Calculated properties

N in an interstitial position in B4 zinc oxide (charge +2, spin 1/2, about Cs symmetry, nucleus: Zn with 4 O at 1.93 to 2.15 Å, 2.88 Å from the atom with the most spin, mean of 2 alike) was studied in PBEsol on HSE06 geometries (remark: this charge is never the stable one), where its quadrupole coupling eQVzz/h of ⁶⁷Zn equals 33.8 MHz and its net spin on the atom (in its Voronoi cell) equals 0.012 electrons. the reaction CHCCHC* → 2 CHC* on Ru(0001) precovered with 3.9 O per nm² (1.02 nm² cell) was studied in rev-vdW-DF2 (remark: this method missed its lab check on clean surfaces' barriers; the layer rearranges into a higher form than its reference, and a lower one may exist), where its activation barrier from the adsorbed reactant equals 1.54 eV, its reverse activation barrier from the separately adsorbed products equals 1.04 eV and its energy of the transition state less that on the clean surface, both relative to the gas equals 1.09 eV. Within vdW-DF2, EtSH adsorbed on TiN(111), with a full layer of O in the places of the next N (coverage 1.08 per nm², intact) (remark: not checked against measurements; the slab relaxes otherwise than in r2SCAN+rVV10; an idealized termination) is found to have an adsorption energy (negative if bound) of -0.92 eV. The removal of one surface atom as RhO2(g) on O-adsorbed Rh(100) (θ = 13.9 O/nm², initially adsorbate-free surface) (1.15 nm² cell) was studied in rev-vdW-DF2//r²SCAN+rVV10 (remark: not checked against measurements; a rebuilt layer, which a real surface needn't reach; an upper bound; r2SCAN+rVV10's magnetism here may be an artefact), where its removal energy (at the easiest site found, with any ligands taken from the surface) equals 4.39 eV. an extra Li atom in amorphous SiO2 of ordinary density, built by bond switching (Fermi level at mid-gap) was studied in DD-PBE0 on r²SCAN geometries (remark: not checked against measurements; the glass is a bond-switching model), where its most stable charge state equals 1 e. Within r²SCAN+rVV10//PBE0-D3(BJ), the gas-phase reaction O3 → O2 + O (remark: not checked against measurements) is found to have a reaction enthalpy at 298 K of 95.3 kJ/mol. Within RPBE//r²SCAN+rVV10, initially bare α-MoO3(010), after adsorbing 3.1 HF per nm² (1.29 nm² cell) (remark: the slab may be too thin) is found to have a shift of the vacuum level from the unmodified surface (against the potential deep in the slab) of 0.04 eV. Within r²SCAN+rVV10, FC6H4NH2 adsorbed on bare W(110) (1.13 nm² cell) is found to have a change in the cell's dipole moment on adsorption (positive if its positive end points outward) of 0.60 e Å, a change in work function on adsorption of -0.97 eV, a zero-point correction to the adsorption energy of -0.07 eV and a harmonic entropy of adsorption (250 °C, 1 bar) of -220 J/(mol K). Within HSEsol, a pair made of a C dopant on a Si site and Cu in an interstitial position in α-quartz silica (No. 154) (in its lowest form at each charge) (remark: the supercell may bias an open shell's anisotropy; not checked against measurements) is found to have a lowest principal value of the elastic dipole (positive if it expands the crystal) (charge 0) of -3.7 eV, a middle principal value of the elastic dipole (positive if it expands the crystal) (charge 0) of 7.5 eV and a highest principal value of the elastic dipole (positive if it expands the crystal) (charge 0) of 11.0 eV. Within r²SCAN-D4//ωB97X-D3(BJ), the gas-phase reaction e + SiHBr → SiBr + H⁺ + 2e (remark: not checked against measurements) is found to have a thermochemical threshold energy at 0 K of 16.54 eV. interstitial H in a stack of monoclinic HfO2(010) between TiN(001) electrodes with 7.5 extra O per nm² (10.9 Å from the electrode's outer plane at interface 1, in the monoclinic HfO2, 9.4×10¹³ per cm²) was studied in r2SCAN (remark: one site in one model; only one void was searched; not checked against measurements), where its formation energy at the electrode's Fermi level (against H2 molecules) equals 0.89 eV. a free pair of neutral magnesium and nickel atoms (lowest electronic state found, head-on collision, by centre-of-mass energy) was studied in scalar-relativistic CCSD(T) (remark: not checked against measurements; less sure, as one determinant describes the pair poorly), where its distance of closest approach (at 30 eV) equals 1.113 Å. Within scalar-relativistic Hartree-Fock, an isolated pair of neutral Li and Kr atoms (lowest electronic state found, relative to the separate atoms) (remark: not checked against measurements) is found to have an interaction energy (0.8 Å apart) of 70.90 eV, an interaction energy (0.9 Å apart) of 49.67 eV, an interaction energy (1 Å apart) of 35.36 eV, an interaction energy (1.1 Å apart) of 25.13 eV, an interaction energy (1.2 Å apart) of 17.73 eV and an interaction energy (1.3 Å apart) of 12.42 eV. Hf0.5Zr0.5O2:La (Pca2₁, 6.25% cation-site substitution, 1.56% of O sites vacant for charge balance) ((001) film at +2% biaxial strain, one quasi-random Hf15Zr15La2O63 cell) was studied in r²SCAN+rVV10, where its volume per cation site equals 35.14 Å³, its mean polar displacement of the anions from their fluorite sites equals 0.251 Å and its mean in-plane stress (positive if tensile) equals 7.5 GPa. the reaction Mo(CH2CHCH2)Cp(CO)2* → Mo(CH2CHCH)Cp(CO)2* + H* on Mo(110) precovered with 4.6 H per nm² (1.75 nm² cell) was studied in rev-vdW-DF2 (remark: this method missed its lab check on clean surfaces' barriers; a bond is so stretched that an adsorbate may be little more than its pieces; an adsorbed state may be short-lived), where its activation barrier from the adsorbed reactant equals 0.55 eV. Within a collision-limit estimate on CCSD(T)//PBE0-D3(BJ), the gas-phase reaction Sn(NMe2)3(OiPr) → Sn(NMe2)2(OiPr) + NMe2 (remark: not checked against measurements) is found to have a log10 of an upper bound on the high-pressure rate constant in s⁻¹ (200 °C) of -6.9, a log10 of an upper bound on the high-pressure rate constant in s⁻¹ (300 °C) of -2.1 and a log10 of an upper bound on the high-pressure rate constant in s⁻¹ (400 °C) of 1.2. the gas-phase dissociative ionization e⁻ + SeH(SiH3) → Se(SiH3)⁺ + H + 2 e⁻ was studied in r²SCAN-D4//ωB97X-D3(BJ) (remark: not checked against measurements), where its thermochemical threshold energy at 0 K equals 12.33 eV. Within r2SCAN, HfO2:Ca (Pca2₁, 3.12% cation-site substitution, 1.56% of O sites vacant for charge balance) (clamped to the polar phase's (001) plane at +1% biaxial strain, in its own lowest orientation, one quasi-random Hf31CaO63 cell) (remark: not checked against measurements) is found to have an energy relative to the polar Pca21 film of -5.8 meV per formula unit. Within r²SCAN+rVV10, a cluster of 2 Au atoms on the clean β-Si3N4(0001) surface (lowest form found, unreacted with the surface) (remark: this method missed its lab check; the surface is metastable, as it has a lower form; the flat form isn't level) is found to have a binding energy per atom against isolated adatoms (positive if bound) of 0.50 eV, an energy to detach one atom as an isolated adatom of 1.01 eV, an energy per atom relative to the bulk metal of 0.53 eV and a binding energy per atom against free atoms (positive if bound) of 3.29 eV. Within RPBE ΔSCF on r²SCAN+rVV10 geometries, a surface Ni atom (bonded to 4 Si, and to 2 C of the adsorbate; 0.3 Å above the adsorbate-free surface's top heavy atom) beside intact adsorbed thiophene on bare NiSi(010), in the setting Pnma, whose b is the shortest axis (coverage 0.89 per nm²) (remark: its lab check passed, but had no case like this; the thin slab distorts; the surface is metastable, as it has a lower form) is found to have a core-level Ni 2p3/2 binding-energy shift (relative to the substrate's own line) of -0.48 eV. Within RPBE, a pristine Al–O bond near the a-Al2O3/bixbyite In2O3(001) interface (2.8 Å into the amorphous Al2O3 from interface 1, total charge 0, reaction: Al-O + H2 → Al-H + H-O) (remark: one path at one site in one model; the bonds that change differ from those named; not checked against measurements) is found to have a forward barrier of 0.81 eV, a reverse barrier of 0.50 eV and a reaction energy (final less initial state) of 0.32 eV. the gas-phase reaction SnCl3(NCO) → SnCl3 + NCO was studied in a collision-limit estimate on PBE0-D3(BJ) (remark: not checked against measurements), where its log10 of an upper bound on the high-pressure rate constant in s⁻¹ (200 °C) equals -18.5, its log10 of an upper bound on the high-pressure rate constant in s⁻¹ (300 °C) equals -12.1 and its log10 of an upper bound on the high-pressure rate constant in s⁻¹ (400 °C) equals -7.6. An ordered monolayer of the carboxylic acid C19H38O2 (R-COOH → RCOO* + ½ H2, R = octadecyl) on clean tantalum (110) surface (4.35 molecules per nm², 1 per cell) was studied in r²SCAN+rVV10 on rev-vdW-DF2 geometries (remark: not checked against measurements; a carboxylate has bent over, and binds through its carbon too), where its reaction energy per molecule (from the uncoated surface and the gas, negative if favourable) equals -5.11 eV. Within PBEsol on r²SCAN+rVV10 geometries, Li in place of Zn at the 180° domain wall on (11-20) in wurtzite ZnO (the armchair inversion boundary, charge -1, one defect per 116 Å² of wall, wall moving held flat) (remark: not checked against measurements; uncorrected for its images' field, which can attract the wall) is found to have a barrier for the wall to step through the defect (easier direction) of 0.932 eV, a barrier for the wall to step through the defect (harder direction) of 0.932 eV, a highest overall climb for the wall to pass the defect (easier direction) of 0.972 eV and a highest overall climb for the wall to pass the defect (harder direction) of 0.972 eV. Within a collision-limit estimate on ωB97M(2)//PBE0-D3(BJ), the gas-phase reaction TeClBr → TeCl + Br (remark: not checked against measurements; spin-orbit coupling is treated only roughly) is found to have a log10 of an upper bound on the high-pressure rate constant in s⁻¹ (200 °C) of -7.0, a log10 of an upper bound on the high-pressure rate constant in s⁻¹ (300 °C) of -3.1 and a log10 of an upper bound on the high-pressure rate constant in s⁻¹ (400 °C) of -0.4. monoclinic (P21/c) ZrO2 with Mg on 3.12% of the cation sites and compensating vacancies on 1.56% of the O sites (clamped to the polar phase's (111) plane at 0% biaxial strain, in its own lowest orientation, one quasi-random Zr31MgO63 cell) was studied in r²SCAN+rVV10 (remark: the monoclinic phase is strongly distorted), where its mean Born effective charge of Mg equals 2.28 e, its mean Born effective charge of Zr equals 5.31 e and its mean Born effective charge of O equals -2.65 e. vacant O site near the junction of Si2N2O with the (001) surface of Si (2.8 Å into the amorphous Si2N2O from interface 2, at a site bonded to 2 Si) was studied in HSE06 (remark: one site in one model; one charge is only metastable; this method missed its lab check; includes rebonding), where its mass-weighted displacement ΔQ between the charge states (+1/0) equals 11.4 amu^½ Å. Within r²SCAN+rVV10//rev-vdW-DF2, the fragmentation of adsorbed CH2C(C)C(CH2)CH2 into CH2CCH2 and CH2CC adspecies on Al-terminated RuAl(100) (remark: the same calculation in rev-vdW-DF2 missed its lab check) is found to have an activation barrier from the adsorbed reactant of 1.60 eV. The etch step XeF2(g) → F (on 1 Ir) + XeF (near the surface, with no covalent bond to it) (XeF2 breaking its Xe-F bond) on IrO2(110) at zero adsorbate coverage (1.20 nm² cell) was studied in r²SCAN+rVV10, where its zero-point correction to the reaction energy (from the separated reactants to the product) equals 0.04 eV. Within HSE06 at r²SCAN's lattice, a pair made of a Hf dopant on a Ga site and H in an interstitial position in monoclinic gallium oxide (charge 0, at a 6-fold site of Ga, Cs symmetry, local vibrational mode: the highest of 3) is found to have a harmonic wavenumber (80-site cell, one k-point) of 1525 cm-1. a Ga dangling bond (backed by three N) with added F near the interface of SiO2 on the polar faces of Al0.25Ga0.75N (0.5 Å into the Al0.25Ga0.75N from interface 1, the metal face, (0001), of Al0.25Ga0.75N against SiO2) was studied in HISS (remark: one site in one model; the site was built around H, so may be tight; a lower structure may be missing; the passivant doesn't stay bonded at the defect; the defect moves or rebonds away from this site; not checked against measurements), where its passivation reaction energy (negative if exothermic) exchanging atoms with F2 molecules (Fermi level at mid-gap of Al0.25Ga0.75N) equals -4.42 eV and its passivation reaction energy (negative if exothermic) from HF, releasing 1/2 H2 (Fermi level at mid-gap of Al0.25Ga0.75N) equals -1.38 eV. An H atom (neighbours Zn at 1.78 Å (which has 4 O), Zn at 1.80 Å (4 O), In at 2.09 Å (4 O); nearest O at 2.27 and 2.37 Å) with the most spin in its sphere at interstitial H (charge 0; as H on metal; nearest metals Zn at 1.8 Å, Zn at 1.8 Å, In at 2.1 Å, Zn at 2.9 Å and In at 3.5 Å) in amorphous In-Ga-Zn-O (In:Ga:Zn = 5:1:6) was studied in HSE06 on r²SCAN geometries (remark: a learned potential made the glass; the structure isn't a minimum in HSE06; this form is never the stable one in HSE06), where its isotropic ¹H hyperfine coupling equals 662 MHz, its principal ¹H hyperfine value (smallest in size) equals 660 MHz, its principal ¹H hyperfine value (middle in size) equals 661 MHz and its principal ¹H hyperfine value (largest in size) equals 664 MHz.